Ge-O bond breaking by F⁻(aq) in GeO2 modeled as a Ge(OH)3-OGe(OH)3 cluster, 4 further explicit waters, etchant at 1 mol/L, associative path by LC-ωPBE-D3(BJ)/SMD//B3LYP-D4 (remark: this method missed its lab check) → G(reactant complex) − G(separated reactants) at 25 °C -5.3 kJ mol⁻¹, activation free energy from the separated reactants to the first transition state (Ge–F bond formation) at 25 °C 10.1 kJ mol⁻¹, ΔG(INT1, adduct) at 25 °C relative to separated reactants -6.3 kJ mol⁻¹, free energy of the hydrogen-transfer transition state TS2 with respect to the isolated reactants at 25 °C 50.4 kJ mol⁻¹, ΔG of the second intermediate vs. separated reactants (adduct, 25 °C) 50.5 kJ mol⁻¹, Gibbs energy ΔG at 25 °C of transition state 3 (germanium–oxygen bond cleavage accompanied by hydrogen transfer) referenced to infinitely separated reactants 54.1 kJ mol⁻¹
interstitial H near the interface of amorphous Y2O3 on amorphous SiO2, 1.3 Å into the amorphous SiO2 from interface 1, bonded to 1 O at charge +1, bonded to 1 Si at charge -1 by TASK (remark: one site in one model; shallow levels aren't counted; includes a wider rearrangement of the stack) → lowest-formation-energy charge state with the Fermi level at the valence band edge of amorphous Y2O3 1 e, stable charge state with the Fermi level at the conduction band minimum of a-Y2O3 -1 e
amorphous Si2N2O terminated with 1.7 NH2, 3.4 OH and 3.4 NH groups per nm², etch step (*NH)(*O)SiF2 + HF(g) + H2O(g) → (*O)SiF3···*NH2 + H2O(g) (HF adding across the Si-N back bond, with H2O as the proton's relay; once the site has reacted with 1 HF), at the Si that starts bonded to F at 1.58, F at 1.60, O at 1.62 and N at 1.68 Å, 1.18 nm² cell by transition-state theory on rev-vdW-DF2//r2SCAN+rVV10 (remark: r2SCAN+rVV10 missed its lab check on barriers; a higher saddle may lie on the way; a lower path may exist; its edge-sharing tetrahedra may be unusually reactive; one patch of a glass that a learned potential made; one site of one small amorphous model; the surface is metastable, as it has a lower form) → log10(k/s⁻¹) for barrier crossing from the adsorbed state at 25 °C -17.0, log10(k/s⁻¹) for barrier crossing from the adsorbed state at 250 °C -4.9, log10(k/s⁻¹) for barrier crossing from the adsorbed state at 600 °C 1.5
Si(111), with one OH on each top Si atom, reaction O-H* + AlMe3 → O-AlMe2* + CH4 (first ligand exchange), 1.15 nm² cell by r2SCAN+rVV10 → TS bond length of the new H-C bond 1.54 Å, TS bond length of the new Al-O bond 1.88 Å, saddle-point distance R(O···H) of the bond broken in the reaction 1.15 Å, saddle-point distance R(Al···C) of the bond broken in the reaction 2.08 Å, TS imaginary frequency (lower bound) 1019 1/cm
4H-silicon carbide, magnesium-gallium pair (Mg_Si–Ga_Si), in its lowest form at each charge by DFT-r2SCAN (remark: the spin is unsure; the pair may not be bound; its two charges lie on unlike sites or axes; not checked against measurements) → trap level Et − Ev (-/2-) 0.96 eV, shift per unit pressure of the (-1/-2) defect level measured from the valence band edge, ET − EV 4 meV/GPa, ∂(E_CBM − ε(-1/-2))/∂P -1 meV/GPa
vacuum-separated HfO2 (001) slab containing 6 cation layers and constructed from the monoclinic structure (space group P21/c), 2×1 cell, bare, doped with 2 Nd for Hf and 1 O vacancy per 53 Å² cell, dopants in the outermost cation layer by one-shot HSE06 on r2SCAN+rVV10 orbitals and geometries (remark: not checked against measurements; includes a lasting rearrangement of the host; the k-mesh can miss a band edge; 4f levels left out) → ionization energy (IE) on the side nearer the dopant atoms 6.60 eV, IP (far surface) 8.16 eV, electron affinity χ on the dopant side 1.68 eV, electron affinity of the far surface 3.24 eV, calculated bandgap (counting any surface states) 4.92 eV
interstitial H near the interface of orthorhombic HfO2(100) on amorphous Al2O3, 3.5 Å into the amorphous Al2O3 from interface 1, bonded to 1 O at charge +1, bonded to 2 Al at charge -1 by DFT-HSE06 (remark: one site in one model; this method missed its lab check) → isotropic hyperfine coupling constant A_iso of the 1H nucleus with the most spin density, charge state 0 1062.7 MHz
low-cristobalite SiO2 (101) facet terminated by single silanols at 4.9/nm², O atom (in a molecule with no bond to the surface; bonded to H and Si; accepting 2 H bonds from O, donating an H bond to O) of intact adsorbed SiMe3(OH), coverage 0.61 per nm² by r2SCAN ΔSCF on r2SCAN+rVV10 geometries (remark: its lab check passed, but had no case like this) → O 1s core-level binding energy (CLBE, from the surface's pre-adsorption vacuum level, aligned to one measured peak) 538.06 eV, O 1s chemical shift referenced to the substrate's own O 1s line 0.09 eV, initial-state contribution to the O 1s core-level shift relative to the substrate peak 0.02 eV, screening component of the substrate-referenced oxygen 1s binding-energy shift 0.07 eV
aqueous cleavage of the Si-Sb bond of SiF3-SbH2 (a cluster model of antimony-doped silicon) by water, 3 further explicit waters, in pure water, associative path by LC-ωPBE-D3(BJ)/SMD//B3LYP-D4 (remark: this method missed its lab check) → effective activation Gibbs energy at 25 °C (maximum rise above the lowest preceding minimum, reactants included) 59.6 kJ mol⁻¹, log10 k (Eyring, per bond, k in s⁻¹, 25 °C, pure water) 2.4
w-aluminum nitride, scandium-sulfur pair (Sc_Al–S_N), charge 0, spin 1/2, about Cs symmetry, nucleus: N with 3 Al at 1.83 to 1.85 Å and 1 Sc at 2.14 Å, 2.14 Å from the atom with the most spin by DD-PBE0 on HSE06 geometries → ¹⁴N isotropic hyperfine coupling constant -1.27 MHz, dipolar hyperfine coupling T of ¹⁴N (A∥ = A_iso + 2T) 1.24 MHz, ¹⁴N nuclear quadrupole coupling constant -0.82 MHz, atomic spin population (Voronoi partitioning) 0.034 electrons
p(2×2)-reconstructed Ge(100) slab (initially adsorbate-free, tilted dimers) with Cl added at a surface density of 1.6 nm⁻², recoil ejection of Cl from the surface, kick along the outward normal to the Cl atom, which has 1 Cl-Ge bond to the surface and is outermost, 1.28 nm² cell at 0 K, one trajectory after a recoil of 4.011 eV by r2SCAN molecular dynamics → local magnetic moment in the atomic spheres of the Cl at 13.16 fs 0.00 μB, local magnetic moment in the atomic spheres of the Cl at 24.93 fs 0.00 μB, local magnetic moment in the atomic spheres of the Cl at 42.28 fs 0.00 μB, local magnetic moment in the atomic spheres of the Cl at 64.3 fs 0.37 μB, local magnetic moment in the atomic spheres of the Cl at 90.46 fs 0.42 μB
unfunctionalized (0001) face of hexagonal La2O3, reacted acetylacetone (enol) (split into C5H7O2 (on La) and H (on O)), coverage 0.83 per nm² by r2SCAN on r2SCAN+rVV10 geometries (remark: other products may be lower) → adsorbate-induced vacuum level shift relative to the adsorbate-free surface -0.57 eV
AlH(CH3)2 adsorbed on Al-terminated RuAl(100) precovered with 2.5 acac per nm², 1.61 nm² cell, acac: acetylacetonate by rev-vdW-DF2 (remark: this method missed its lab check on clean surfaces) → ΔE_ads (negative for stable adsorption) -1.52 eV
amorphous Ga-Zn mixed oxide with a molar Ga-to-Zn ratio of 2:1, O atom (bonded to 2 Ga and 1 Zn at 1.81 to 1.99 Å), defect-free, quenched sample 5 by HSE06 on r2SCAN geometries (remark: such values missed their lab check; a learned potential made the glass) → C_Q(¹⁷O) 5.44 MHz
OH-terminated β-Ga2O3(010) with 5.8 terminal and 5.8 bridging hydroxyls per nm², C atom (in C11H25HfN3; bonded to 3 H and N; C-N 1.47 Å) of reacted HfCp(NMe2)3 (turned into C11H25HfN3 (with H2 from the slab, on O)), coverage 0.73 per nm² by r2SCAN ΔSCF on r2SCAN+rVV10 geometries (remark: not checked against measurements; other products may be lower) → C 1s BE shift with respect to C attached to 3 H and one N in the free CpHf(NMe2)3 molecule 0.97 eV, initial-state term of the carbon 1s core-level shift (CLS), taking carbon bonded to 3 H and N in an isolated (C₅H₅)Hf[N(CH₃)₂]₃ molecule as zero 1.50 eV, final-state (relaxation) contribution to the C 1s binding-energy shift vs C bound to 3 H and one N in gaseous CpHf(NMe2)3 -0.53 eV
a single W adatom on Cu(111) with Pd in a quarter of its top layer by transition-state theory on PBEsol with r2SCAN+rVV10's prefactor (remark: not checked against measurements; the added element's arrangement is assumed) → jump rate per path along the easiest diffusion direction at 25 °C 1.3e+09 s⁻¹, jump rate per path along the easiest diffusion direction at 100 °C 5.1e+09 s⁻¹, jump rate per path along the easiest diffusion direction at 250 °C 2.5e+10 s⁻¹, jump rate per path along the easiest diffusion direction at 400 °C 5.9e+10 s⁻¹
added oxygen atom in amorphous Hf41Si11N48, in one cell, at the highest saddle of the easiest endless path, with nearby atoms Si 1.61, Hf 2.38, Hf 2.43, Hf 2.52 Å away, without zero-point energy by RPBE on rescaled r2SCAN geometries (remark: not checked against measurements; an unconverged hop may be higher; for H in metallic glasses such barriers are mostly above the measured ones; a learned potential made the glass) → activation energy Qp for permeation from gaseous triplet O2 on a per-atom basis -1.94 eV, energy barrier to diffusion E_diff 1.82 eV
TaTiN2 in I4_1/amd, manganese substitutional on titanium, an ordered alloy by DFT-r2SCAN (remark: not checked against measurements) → heat of solution of manganese (references: bulk Mn and bulk Ti) 2.28 eV
rutile germanium dioxide in P4_2/mnm, gallium-aluminum pair (Ga_Ge–Al_Ge), in its lowest form at each charge by HSEsol (remark: the supercell may bias an open shell's anisotropy; not checked against measurements) → minimum principal component of the elastic dipole tensor for q = 0 (positive = expansive) -1.6 eV, second-largest principal component of the elastic dipole tensor for charge state 0 (positive if the defect expands the lattice) 7.9 eV, P1 in the 0 charge state (elastic dipole principal values ordered P1 ≥ P2 ≥ P3, positive for dilatation of the crystal) 13.4 eV
Ca on Ga's site with added H near the interface of Al2O3 on GaN(0001), 3.3 Å into the GaN from interface 1, the Ga face, (0001), of GaN against Al2O3 by HISS (remark: one site in one model; a metastable level in HSE06; involves a charge at which the stack's own anions bond to each other; the same calculation in HSE06 missed its lab check) → Fermi level position above the GaN VBM where the stable charge state changes between +2 and +1 0.93 eV
Sn_1 on Ni(111) by r2SCAN+rVV10 (remark: this method missed its lab check on metal adatoms) → atomic adsorption energy with respect to the isolated atom (negative means binding) -4.461 eV
rutile tin dioxide, technetium substitutional on tin, net spin 2 μB at charge +1 and 3 μB at charge 0 by HISS + one-dimensional multiphonon theory with HSE06 coupling (remark: from an extrapolated curve; depends on where the coupling is taken; such values missed their lab check badly, and real capture can be far faster) → hole capture cross section by direct multiphonon emission at 300 K for the defect in charge state 0 7.1e-20 cm²
amorphous In-Ga-Zn-O (In:Ga:Zn = 4:1:1), O atom (bonded to 2 In, 1 Ga and 1 Zn; 3.18 Å from the defect) at interstitial H (charge -1; as a hydroxyl; nearest metals In at 2.6 Å, In at 2.6 Å, In at 2.7 Å, Ga at 3.1 Å and In at 3.1 Å) by LAK on r2SCAN geometries (remark: such values missed their lab check; a learned potential made the glass; metals trap two of the electrons, and in HSE06 such forms are almost never as stable as charge +1; includes a lasting rearrangement of the glass; the sign means little, as η is near 1) → C_Q(¹⁷O) -2.15 MHz
protonolysis reaction RuCl4 + CH3CH(CH3)OH → Ru(CH3CH(CH3)O)Cl3 + HCl in the gas phase by ωB97M-V//ωB97X-D3(BJ) (remark: this method missed its lab check on activation energies; the saddle lies below the separated products; a ground state's spin is unsure) → ΔH‡(298 K) relative to separated reactants on the singlet surface 0.1 kJ mol⁻¹